Calculations on a neutral Zn vacancy in SrZnC2N4 [P21/m] (32-atom cell, from the pure elements) with HSE06 (remark: doubtful: it includes the strain energy of another functional's geometry) yield a formation energy of 5.34 eV.
With SG4, we obtain for a neutral vacancy on the tantalum sublattice (next to 1 C and 2 N) in Ta4CN [C2/m] (36-atom cell, from the pure elements) (remark: doubtful: it includes the strain energy of another functional's geometry) a formation energy of 3.83 eV.
With r2SCAN+SOC, we obtain for a neutral hydrogen interstitial in Sc8C3Se4O [R-3m] (32-atom cell, from the pure elements) (remark: doubtful: it includes the strain energy of another functional's geometry) a formation energy of 0.39 eV.
Calculations on neutral interstitial zinc in LaZnGa3 [I4mm] (25-atom cell, from the pure elements) with r2SCAN yield a formation energy of 3.00 eV.
Calculations on a neutral Sb-on-P antisite in In4PAs2Sb [P-42m] (32-atom cell, from the pure elements) with HSE06 (remark: doubtful: it includes the strain energy of another functional's geometry) yield a formation energy of 0.14 eV.
With BEEF-vdW, we obtain for a neutral vacancy on the indium sublattice (next to 12 Cu and 4 In) in AgCu8In3 [P3m1] (36-atom cell, from the pure elements) (remark: doubtful: it includes the strain energy of another functional's geometry) a formation energy of 0.51 eV.
With r2SCAN+SOC, we obtain for a neutral vacancy on the tungsten sublattice (site 5 of 5) in W5MoN6 [P3m1] (48-atom cell, from the pure elements) (remark: doubtful: it includes the strain energy of another functional's geometry) a formation energy of 1.29 eV.
With HSE06, we obtain for a neutral thallium-on-calcium antisite in CaTl3 [Pm-3m] (32-atom cell, Ca-rich) (remark: doubtful: it includes the strain energy of another functional's geometry) a formation energy of 1.69 eV.
With HSE06, we obtain for a neutral Sr vacancy in Sr2IrPdO6 [P-1] (30-atom cell, from the pure elements) (remark: doubtful: it includes the strain energy of another functional's geometry) a formation energy of 8.66 eV.
Calculations on a neutral tin-on-germanium antisite (site 3 of 11) in Sn3Ge11Si2 [P3m1] (48-atom cell, from the pure elements) with PET-OMat-S (machine-learned potential) yield a formation energy of 0.07 eV.
Calculations on a neutral vacancy on the phosphorus sublattice in Hf4GePN2 [P-6m2] (32-atom cell, from the pure elements) with PBEsol yield a formation energy of 3.31 eV.
With PBEsol, we obtain for a neutral cadmium-on-indium antisite (6-fold site) in Cd3In2GeO8 [Cm] (28-atom cell, from the pure elements) a formation energy of 2.81 eV.
Calculations on a neutral nickel-on-palladium antisite (next to 4 Ni, 4 Pd and 4 Sn) in Pd3Ni3Sn2 [Pmmm] (32-atom cell, from the pure elements) with GAM (remark: doubtful: it includes the strain energy of another functional's geometry) yield a formation energy of 0.29 eV.
Calculations on a neutral H interstitial in CrCo4 [C2/m] (30-atom cell, Co-rich) with r2SCAN (remark: doubtful: the cells may be in different spin or electronic states, so their differences needn't come from the stated change) yield a formation energy of 0.06 eV.
With PBEsol, we obtain for a neutral vacancy on the arsenic sublattice in K2Sc2As2O [I4/mmm] (35-atom cell, from the pure elements) a formation energy of 2.53 eV.
Calculations on a neutral vacancy on the aluminum sublattice (next to 4 Al and 12 Mn) in HfMn8Al3 [P3m1] (36-atom cell, from the pure elements) with PET-OMat-S (machine-learned potential) yield a formation energy of 3.21 eV.